With DFT (r2SCAN), we obtain for Cu2Ga2Se3S in C2 (at 600 K) an intragranular κ_lat along the a axis (grain size 100 nm) of 1.8 W m⁻¹ K⁻¹, a grain-interior phonon thermal conductivity parallel to b at 100 nm grain size of 1.8 W m⁻¹ K⁻¹ and a κ_L ∥ c (within one 100 nm grain) of 1.7 W m⁻¹ K⁻¹.
Calculations on orthorhombic BaCaZnP2 in Cmc21, No. 36 (evaluated at temperature T = 600 K) with r2SCAN+rVV10 yield an intragranular κ_lat along the a axis (grain size 100 nm) of 1.5 W m⁻¹ K⁻¹, a grain-interior phonon thermal conductivity parallel to b at 100 nm grain size of 0.85 W m⁻¹ K⁻¹ and a κ_L ∥ c (within one 100 nm grain) of 1.0 W m⁻¹ K⁻¹.
Calculations on monoclinic Ba2GaSnP in P21/m, No. 11 (evaluated at temperature T = 300 K) with r2SCAN+rVV10 yield an intragranular κ_lat along the a axis (grain size 100 nm) of 0.90 W m⁻¹ K⁻¹, a grain-interior phonon thermal conductivity parallel to b at 100 nm grain size of 2.9 W m⁻¹ K⁻¹ and a κ_L ∥ c (within one 100 nm grain) of 1.1 W m⁻¹ K⁻¹.
Calculations on Na3MoCl6 in P-31c (at 300 K) with r2SCAN+U+rVV10 yield an intragranular κ_lat along the a axis (grain size 100 nm) of 0.77 W m⁻¹ K⁻¹, a grain-interior phonon thermal conductivity parallel to b at 100 nm grain size of 0.77 W m⁻¹ K⁻¹ and a κ_L ∥ c (within one 100 nm grain) of 0.94 W m⁻¹ K⁻¹.
With DFT (r2SCAN), we obtain for monoclinic Hf(SeO3)2 (hafnium(IV) selenite) in P21/c, No. 14 (evaluated at temperature T = 300 K) an intragranular κ_lat along the a axis (grain size 100 nm) of 1.4 W m⁻¹ K⁻¹, a grain-interior phonon thermal conductivity parallel to b at 100 nm grain size of 1.1 W m⁻¹ K⁻¹ and a κ_L ∥ c (within one 100 nm grain) of 0.79 W m⁻¹ K⁻¹.
Calculations on monoclinic KScH2As2O8 in C2/c, No. 15 (evaluated at temperature T = 300 K) with DFT (r2SCAN) yield an intragranular κ_lat along the a axis (grain size 100 nm) of 0.95 W m⁻¹ K⁻¹, a grain-interior phonon thermal conductivity parallel to b at 100 nm grain size of 1.2 W m⁻¹ K⁻¹ and a κ_L ∥ c (within one 100 nm grain) of 1.6 W m⁻¹ K⁻¹.
Calculations on trigonal Ba2SrSi6O12N2 in P-3, No. 147 (evaluated at temperature T = 600 K) with DFT (r2SCAN) yield an intragranular κ_lat along the a axis (grain size 100 nm) of 2.1 W m⁻¹ K⁻¹, a grain-interior phonon thermal conductivity parallel to b at 100 nm grain size of 2.1 W m⁻¹ K⁻¹ and a κ_L ∥ c (within one 100 nm grain) of 0.98 W m⁻¹ K⁻¹.
Calculations on orthorhombic WOF3 in P212121, No. 19 (evaluated at temperature T = 600 K) with r2SCAN+U yield an intragranular κ_lat along the a axis (grain size 100 nm) of 0.95 W m⁻¹ K⁻¹, a grain-interior phonon thermal conductivity parallel to b at 100 nm grain size of 1.6 W m⁻¹ K⁻¹ and a κ_L ∥ c (within one 100 nm grain) of 1.2 W m⁻¹ K⁻¹.
Calculations on orthorhombic Cd2GeP4 in Pnma, No. 62 (evaluated at temperature T = 600 K) with DFT (r2SCAN) yield an intragranular κ_lat along the a axis (grain size 100 nm) of 0.88 W m⁻¹ K⁻¹, a grain-interior phonon thermal conductivity parallel to b at 100 nm grain size of 2.4 W m⁻¹ K⁻¹ and a κ_L ∥ c (within one 100 nm grain) of 1.2 W m⁻¹ K⁻¹.
With r2SCAN+rVV10, we obtain for CdI2-type anhydrous magnesium chloride (evaluated at temperature T = 300 K) an intragranular κ_lat along the a axis (grain size 100 nm) of 8.2 W m⁻¹ K⁻¹, a grain-interior phonon thermal conductivity parallel to b at 100 nm grain size of 8.2 W m⁻¹ K⁻¹ and a κ_L ∥ c (within one 100 nm grain) of 0.91 W m⁻¹ K⁻¹.
Calculations on rhombohedral ScGaCr2O6 in R3, No. 146 (evaluated at temperature T = 600 K) with r2SCAN+U yield an intragranular κ_lat along the a axis (grain size 100 nm) of 5.3 W m⁻¹ K⁻¹, a grain-interior phonon thermal conductivity parallel to b at 100 nm grain size of 5.3 W m⁻¹ K⁻¹ and a κ_L ∥ c (within one 100 nm grain) of 5.2 W m⁻¹ K⁻¹.
Calculations on inverse spinel nickel manganite in Imma, No. 74 (evaluated at temperature T = 600 K) with r2SCAN+U yield an intragranular κ_lat along the a axis (grain size 100 nm) of 7.5 W m⁻¹ K⁻¹, a grain-interior phonon thermal conductivity parallel to b at 100 nm grain size of 5.4 W m⁻¹ K⁻¹ and a κ_L ∥ c (within one 100 nm grain) of 5.5 W m⁻¹ K⁻¹.